compound, symmetry, system, method, result
Sc2YN3, P-3m1, +1% biaxial strain in the (0001) plane, GGA-PBEsol, (0001) out-of-plane strain -0.477 %
WMoS₂Se₂, P-6m2, "ε_biax = -4.5% in the (0001) plane, all other strains zero", GFN1-xTB (tight binding), "ΔE vs. the undeformed cell 49.75 meV/atom; average in-plane normal stress (+ tensile, − compressive) -10.68 GPa"